Simulation summary

At the r2SCAN+rVV10 level, Pt(MeCp)Me3 adsorbed on 4H-SiC(0001), with one H on each top Si atom (non-dissociative adsorption, θ = 1.02 nm⁻²) shows a closest nonbonded H···H contact between adsorbate and surface of 2.31 Å.